Calculated properties

Formula & Functional & Remark & Thermochemical reaction threshold ΔE(0 K) [eV] \\
\hline
gas-phase dissociative ionization e⁻ + InMe(NH3) → InMe⁺ + NH3 + 2 e⁻ & CCSD(T)//ωB97X-D3(BJ) & not checked against measurements & 7.73 \\
gas-phase dissociative ionization e⁻ + BCl(NMe3) → B(NMe3)⁺ + Cl + 2 e⁻ & PBE0-D3(BJ)//ωB97X-D3(BJ) & not checked against measurements & 10.13 \\
gas-phase DEA reaction RuO₂Cl₂ + e⁻ → RuO₂Cl + Cl⁻ & B2GP-PLYP-D3(BJ)//ωB97X-D3(BJ) & not checked against measurements & -1.02 \\
gas-phase dissociative electron attachment e⁻ + SiI(OMe)2 → SiI(OMe) + OCH3⁻ & ωB97M-V//ωB97X-D3(BJ) & not checked against measurements & 1.29 \\